Simulation summary

H2Se on the bare iridium (111) surface (non-dissociative adsorption, θ = 0.98 nm⁻²) was studied in rev-vdW-DF2 (remark: at best metastable, as a reacted form is lower in r2SCAN+rVV10), where its shortest bond from adsorbate Se to surface Ir equals 2.47 Å.